DFT results

Within DFT (r2SCAN), BaSnScNbO6 in R3m, No. 160 is found to have a calculated smallest direct gap of 2.591 eV.
Na3Ag3As2 in R-3m (+3.6% uniaxial strain along [1-100], other dimensions held) was studied in TASK, where its calculated smallest direct gap equals 1.419 eV.